First-principles data

| Formula | Symmetry | Method | Result | experimental value |
|---|---|---|---|---|
| orthorhombic Mo2FeNi3Si3 (molybdenum iron nickel silicide) | Pnma | r²SCAN | density 7.62 g/cm^3; E_hull (compound itself excluded from the hull) 31 meV/atom; E_coh 5.32 eV per atom; electronic DOS g(E_F) 0.50 per eV per atom | - |
| trigonal VSi6C6HS2 | P3m1 | r²SCAN | density 3.21 g/cm^3; E_hull (compound itself excluded from the hull) 78 meV/atom; E_coh 5.80 eV per atom; electronic DOS g(E_F) 0.10 per eV per atom | - |
| trigonal In4Si (indium silicide) | P-3m1 | r²SCAN | density 6.25 g/cm^3; E_coh 2.85 eV per atom; electronic DOS g(E_F) 0.32 per eV per atom | - |
| orthorhombic Sr-Pt-Hg compound Sr2PtHg | Amm2 | r2SCAN+rVV10 | density 8.17 g/cm^3; E_hull (compound itself excluded from the hull) 22 meV/atom; E_coh 3.38 eV per atom; electronic DOS g(E_F) 0.52 per eV per atom | - |
| triclinic Nb-Mo-Sn compound NbMoSn2 | P-1 | r²SCAN | density 8.44 g/cm^3; E_hull (compound itself excluded from the hull) 65 meV/atom; E_coh 4.67 eV per atom; electronic DOS g(E_F) 0.54 per eV per atom | - |
| ZnNbN | P3m1 | r²SCAN | density 7.47 g/cm^3; E_hull (compound itself excluded from the hull) 281 meV/atom; E_coh 4.84 eV per atom; electronic DOS g(E_F) 0.53 per eV per atom | - |
| tetragonal La2AuGe2 (lanthanum gold germanide) | I4_1/amd | r²SCAN | density 8.06 g/cm^3; E_coh 4.71 eV per atom; electronic DOS g(E_F) 0.491 per eV per atom | - |
| tetragonal MnFeHfN3 (manganese iron hafnium nitride) | I4/mmm | r²SCAN | density 8.34 g/cm^3; E_hull (compound itself excluded from the hull) 258 meV/atom; E_coh 5.47 eV per atom; electronic DOS g(E_F) 0.27 per eV per atom | - |
| GeMoO5 | Pnma | r2SCAN+rVV10 | density 4.32 g/cm^3; E_hull (compound itself excluded from the hull) 107 meV/atom; E_coh 5.38 eV per atom | - |
| cubic GaNb3N6 (gallium niobium nitride) | Ia-3 | r²SCAN | density 6.30 g/cm^3; E_hull (compound itself excluded from the hull) 132 meV/atom; E_coh 5.94 eV per atom | - |
| CsRb2AuPb3Sn | Pmn21 | r2SCAN+rVV10 | density 6.40 g/cm^3; E_hull (compound itself excluded from the hull) -4 meV/atom; E_coh 2.74 eV per atom | - |
| tetragonal VO2 (vanadium oxide) | I-4 | r2SCAN+U | density 2.01 g/cm^3; E_hull (compound itself excluded from the hull) 128 meV/atom | VO2 (P21/c): density 4.65 g/cm³ (specific gravity) |